When Ca15O48OsSn16 (space group R3) is calculated with B3LYP, the volume is 13.6 Å³ per atom. We ran r2SCAN on B3Ca3O14Si2Ta (space group P321) and found that its volume is 10.4 Å³ per atom.